Computed values

Crystal & Space group & Theory & Transverse elastic wave velocity in the polycrystal [km/s] & Elastic-constant Debye temperature T_D [K] \\
\hline
TCNE & Pm-3m & r²SCAN+D3(BJ) & 10.34 & 1816 \\